Task: estimate the evGW0@r2SCAN result for BaCaTi2O6 [Pmm2].
Answer: theoretical band-gap energy 4.43 eV